First-principles data

crystal  case  theory  remark  result
monolayer TiOI₂ in the NbOI₂ structure  geometry optimization started from a polar phase  r2SCAN+rVV10  not checked against measurements  vertical centre-to-centre distance between the highest and lowest atoms 3.99 Å; in-plane 2D electric polarization 184 pC/m; Z_eff per metal atom over its polar displacement 8.6 e
monolayer CuAlP₂S₆ with a CuInP₂S₆-type structure  upward-pointing dipole, relaxed from a polar starting structure  r2SCAN+rVV10  not checked against measurements; another form is lower than the polar one  vertical centre-to-centre distance between the highest and lowest atoms 3.21 Å; 2D electric polarization along the upward surface normal 5.67 pC/m; electrostatic potential step ΔV (upper minus lower vacuum) 0.640 V
monolayer HfOCl₂ in the NbOI₂ structure  geometry optimization started from a polar phase  r2SCAN+rVV10  not checked against measurements; it has no polar well; another form is lower than the polar one  vertical centre-to-centre distance between the highest and lowest atoms 3.49 Å
α-In₂Se₃-type monolayer of GaInSe₂Te with Se-Ga-Te-In-Se stacking from the bottom  relaxed from a polar starting structure with the fourfold-coordinated metal at the bottom and the sixfold-coordinated one on top  r2SCAN+rVV10  not checked against measurements; rough, as the gap is nearly or fully closed; another form is lower than the polar one  vertical centre-to-centre distance between the highest and lowest atoms 6.82 Å; zX,mid − (zM1 + zM2)/2 0.309 Å; 2D electric polarization along the upward surface normal -9.74 pC/m; electrostatic potential step ΔV (upper minus lower vacuum) -1.100 V